First-principles data

Formula  Space group  System  Functional  Result  observed
La₃YO₆ (lanthanum yttrium oxide)  Ia3̄  (111) surface  r2SCAN meta-GGA  semilocal IP 5.27 eV; semilocal EA 1.77 eV  -
KYSiS₄  P2₁  gap: HSE06, wavelength: 589, thickness: 500  r2SCAN with independent particles and HSE06's gap, at long wavelengths  zero-frequency IPA refractive index n(0) 2.12; IPA birefringence Δn(0) in the static limit 0.083  -
Li₂Tl₂GeTe₄  Ibam  -  r2SCAN+rVV10  density 6.04 g cm⁻³; signed distance to the hull of all other phases (positive above) 34 meV per atom; atomization energy per atom 2.97 eV per atom  -
Mn₃N (manganese nitride)  P6₃22  -  r2SCAN+rVV10  specific surface energy of the easiest face in its most favourable termination 1.81 J m-2; electron work function for the energetically most favorable surface orientation and termination 3.50 eV  -
HfTaN₃ (hafnium tantalum nitride)  Pnma  -  HSE06 hybrid DFT  calculated direct gap E_g^dir 0.54 eV; density 12.69 g cm⁻³; signed distance to the hull of all other phases (positive above) 72 meV per atom  -
Al-Pb compound Al₁₂Pb  I4/mmm  (210) surface  r2SCAN meta-GGA  surface energy γ 0.84 J m-2  -
Sc₈SnSb₅ (scandium tin antimonide)  I4̄  -  r2SCAN+rVV10  elongation of the equilibrium crystal shape 1.02; flatness of the crystal's equilibrium form 1; weighted surface energy of the Wulff shape 1.165 J m-2; ΔE_f (5 nm particle) -0.782 eV per atom; equilibrium crystal shape (ECS) sphericity Ψ 0.97  -
Tl₂PbW₂O₈ (thallium lead tungsten oxide)  R3̄m  -  r2SCAN+rVV10  average volume per atom 17.3 Å³/atom  -
ZnMnTeO6  P312  (0001) surface  HSE06, as a correction to r2SCAN+U+rVV10  HSE06 depth of the valence band maximum below the vacuum level 8.76 eV; EA (HSE06, most stable surface) 4.92 eV  -
rhombohedral barium titanate  R3m  -  r2SCAN+rVV10  modulus of elasticity in shear 56 GPa; elastic modulus 146 GPa  BaTiO3 (P4mm): Young's modulus = 118 GPa (ceramic, poled); BaTiO3 (tetragonal, P4mm): shear modulus = 67 GPa (polycrystal, 293 K)
SiSe  C2/m  start: HSE06  GW (G₀W₀@HSE06)  calculated E_gap 1.00 eV  -
Mn5Ni8Ge3  Pm-3m  elements: metals  r2SCAN meta-GGA  energy cost of the most favourable interchange of two atoms of different species -0.29 eV  -